{"formula": "H_O (one H on an O site) in amorphous In-Ga-Zn oxide with In:Ga:Zn = 2:1:3", "case": "charge state -1, H bonded to two Zn atoms (1.65 and 1.68 Å), closest O 2.50 Å away from H", "xc": "r2SCAN", "remark": "a learned potential made the glass; this method's wavenumbers just missed their lab check", "highest H vibrational frequency in the harmonic approximation [cm⁻¹]": 1462, "net charge on H by Bader partitioning [e]": -0.45}
{"formula": "hydrogen-passivated Ge(100)-2×1 surface with one hydrogen atom on each dimer atom", "case": "etch step (*Ge)2(*GeH)GeF + HF(g) + NH3(g) → (*Ge)(*GeH)GeF2 + *GeH + NH3(g) (HF breaking the Ge-Ge back bond, with NH3 as the proton's relay), A_cell = 1.28 nm²", "xc": "r2SCAN+rVV10", "remark": "the saddle covers only a later part of the step", "zero-point contribution to the activation barrier measured from the adsorbed reactant [eV]": -0.12, "zero-point energy difference, transition state minus isolated reactants [eV]": 0.03}
{"formula": "amorphous In-Ga-Zn oxide (In:Ga:Zn = 1:3:2)", "case": "O atom (bonded to 1 In and 2 Ga; 3.10 Å from the defect) at an O vacancy (charge 0; the missing O was bonded to 1 In, 1 Ga and 1 Zn; nearest metals Ga at 1.4 Å, Zn at 1.6 Å, In at 2.4 Å, Ga at 3.1 Å and In at 3.4 Å)", "xc": "LAK on r2SCAN geometries", "remark": "such values missed their lab check; a learned potential made the glass", "nuclear quadrupole coupling constant C_Q of ¹⁷O [MHz]": 4.91}
{"formula": "otherwise H-covered Si(110)", "case": "reaction PCl3(g) → PCl2* + Cl* (dissociative adsorption) at two bonded surface atoms (bare Si and bare Si), 1.25 nm² cell", "xc": "r2SCAN+rVV10", "P-Si bond length of the newly formed bond in the product [Å]": 2.36, "Cl-Si bond length of the newly formed bond in the product [Å]": 2.09}
{"formula": "uncovered W(110) vs. NH2/NH-terminated amorphous Si3N4 (4.3 and 4.3 per nm² respectively)", "case": "initial uptake of HfCl4 after the inhibitor hexafluoroacetylacetone (enol) (100 Pa; a full layer wherever it stays), gas-phase precursor at a pressure of 10 Pa", "xc": "transition-state theory on rev-vdW-DF2//r2SCAN+rVV10 (no better than guessing on published processes)", "remark": "this method missed its lab check on sticking probabilities; first steps on ideal surfaces, not a film's selectivity; one patch of a glass that a learned potential made; the limits are for a further step that takes 1 s or no time; the slab has a lower form; this approach missed its lab check on selectivity; uptake on W(110) is rough", "lower limit of log10 of the uptake-rate ratio W(110)/Si3N4 at 150 °C": 14.4, "lower limit of log10 of the uptake-rate ratio W(110)/Si3N4 at 250 °C": 9.3, "lower limit of log10 of the uptake-rate ratio W(110)/Si3N4 at 350 °C": 5.9, "upper limit of log10(R_W(110)/R_Si3N4) for uptake at 150 °C": 18.2, "upper limit of log10(R_W(110)/R_Si3N4) for uptake at 250 °C": 15.8, "upper limit of log10(R_W(110)/R_Si3N4) for uptake at 350 °C": 14.2}
{"formula": "Mo(110) (clean) vs. a-SiO2 (4.1 OH nm⁻²)", "case": "initial uptake of bis(tert-butylimido)bis(dimethylamido)molybdenum after the inhibitor (dimethylamino)trimethylsilane (100 Pa; a full layer wherever it stays), gas-phase precursor at a pressure of 10 Pa", "xc": "transition-state theory on r2SCAN+rVV10 (no better than guessing on published processes)", "remark": "this method missed its lab check on sticking probabilities; first steps on ideal surfaces, not a film's selectivity; one patch of a glass that a learned potential made; the slab has a lower form; this approach missed its lab check on selectivity; uptake on Mo(110) may be too low; uptake on SiO2 is rough", "log10 of the relative uptake rate on Mo(110) versus SiO2 at 150 °C": 18.7}
{"formula": "hydroxylated monoclinic HfO2(-111), with 2.3 terminal OH and 2.3 bridging OH per nm², after replacing 3.1 OH per nm² by Br", "case": "1.31 nm² cell", "xc": "HSE06//r2SCAN+rVV10", "vacuum potential energy step change from the unmodified surface, relative to the deep-slab potential [eV]": 0.73}
{"formula": "bare Ru(0001)", "case": "bis(ethylcyclopentadienyl)ruthenium adsorbed on a full inhibitor layer of trimethylamine (bound by NMe3 → C3H8N* + ½ H2; 3.2 per nm²), 1.57 nm² cell", "xc": "r2SCAN+rVV10", "minimum molecule–inhibitor H–H distance [Å]": 2.04, "z-position of the precursor Ru relative to the top heavy atom of the undisturbed layer [Å]": 3.0, "Bader charge of the adsorbate [e]": -0.03}